First-principles data

an a-ZrO2 film with TiN(001) top and bottom electrodes and 5.2 × 10¹⁴ extra O atoms/cm² (interface (1)) was studied in DFT (r2SCAN) (remark: one small model of the interface; the same calculation in HSE06 failed its lab check on electron barriers), where its hole barrier Φ_h (E_F to oxide VBM) equals 2.21 eV.
polar orthorhombic (Pca21) ZrO2 with Zn on 3.12% of the cation sites and compensating vacancies on 1.56% of the O sites ((001) film at -2% biaxial strain, one quasi-random Zr31ZnO63 cell, single domain, axis 1 the long one and 3 along the polarization as counted from fluorite) was studied in r2SCAN+rVV10 (remark: functionals disagree widely), where its e33^clamped-ion equals 0.65 C/m² and its e33 − e33^(0), with e33^(0) the clamped-ion term equals -1.53 C/m².
The reaction Cl* + H* → HCl(g) (recombinative desorption) at the two atoms of one dimer (Si-Cl and Ge-H) on otherwise clean 2×1 surface of fully strained Si0.5Ge0.5(001) on Si, in-plane strain −2.0% (cell cross-section 2.36 nm² parallel to the surface) was studied in HSE06-D3(BJ)//r2SCAN+rVV10 (remark: not checked against measurements; one random arrangement of the alloy), where its ΔE_rxn (separated products) equals 2.43 eV, its ΔE_rxn (adsorbed products, before desorption) equals 2.31 eV and its E_des (product) equals 0.12 eV.
The reaction [C2H5S]* + HfCl4 → Cl* + [C2H5S]HfCl3 at a full inhibitor layer of diethyl disulfide (bound by Et2S2 → 2 C2H5S*; 2.7 per nm²) on clean W(110) (in-plane cell area 1.48 nm², pressure of the gas 10 Pa) was studied in transition-state theory on optB88-vdW//r2SCAN+rVV10 (remark: not checked against measurements; from a constrained structure, not a true saddle; with estimated vibrations), where its log10 of the site-normalised net rate (s⁻¹) at 150 °C, parallel reactions not considered equals -5.3, its log10 of the site-normalised net rate (s⁻¹) at 250 °C, parallel reactions not considered equals -3.5 and its log10 of the site-normalised net rate (s⁻¹) at 350 °C, parallel reactions not considered equals -2.8.
The reaction O-H* + O-Si(OEt)3* → (O)2Si(OEt)2* + EtOH (later ligand exchange; following O-H* + Si(OEt)4 → O-Si(OEt)3* + EtOH; the grafted Si is bonded to one O of the surface) on amorphous SiO2 with a surface OH concentration of 4.1 per nm² (cell cross-section 1.45 nm² parallel to the surface) was studied in RPBE//r2SCAN+rVV10 (remark: not checked against measurements; one patch of a glass that a learned potential made), where its ΔE_rxn (separated products) equals 0.66 eV, its reaction energy to the separated products at the best site found equals 0.18 eV, its ΔE_rxn (adsorbed products, before desorption) equals 0.79 eV and its E_des (product) equals -0.13 eV.
Within PBE0-D3(BJ)//ωB97X-D3(BJ), the gas-phase dissociative electron attachment e⁻ + AlCl2(OPh) → AlCl(OPh)⁻ + Cl (remark: not checked against measurements) is found to have a reaction threshold energy from thermochemistry at 0 K of 2.69 eV.
Within r2SCAN ΔSCF on r2SCAN+rVV10 geometries, a Ru atom (bonded to 6 C, and to 4 Mo of the surface) of intact adsorbed Ru(EtCp)2 on clean Mo(110) (adsorbate coverage of 0.89 per nm²) (remark: its lab check passed, but had no case like this; partly dissociated, with a bond stretched by over 18%; its calibration, in a metal, may not carry over; less sure for a transition metal in a compound) is found to have a Ru 3d5/2 core-level binding energy (CLBE, Fermi-level reference, aligned to one measured peak) of 279.64 eV.
A surface Al atom (bonded to F and 3 O, and to F of the adsorbate; 3.5 Å below the adsorbate-free surface's top heavy atom) beside reacted MoF6 (turned into F6MoO (with O from the slab, on Al)) on amorphous Al2O3 with 7.2 F atoms/nm² (adsorbate coverage of 0.90 per nm²) was studied in r2SCAN on r2SCAN+rVV10 geometries (remark: one small patch, and a learned potential made the glass; the surface is metastable, as it has a lower form; other products may be lower), where its net Bader charge of the aluminum atom in the ground state equals 2.52 e and its net Bader charge of the core-ionized aluminum atom, core-hole charge included equals 3.03 e.